First-principles data

r2SCAN meta-GGA run on N-terminated rock-salt TaN(111) barrier layer of 7 atomic planes between fcc Rh(111) leads, stack listed bottom to top, 4:3:4 surface unit cells, maximum strain 0.1%, twist between close-packed rows of successive crystals 30° then 30°, leads aligned (remark: an idealized interface; a layer is distorted or partly rebuilt) finished: lower Rh/TaN interfacial interlayer spacing = 2.73 Å, minimum Rh–N separation across the lower Rh/TaN interface = 3.18 Å, minimum Rh–Ta separation across the lower Rh/TaN interface = 2.67 Å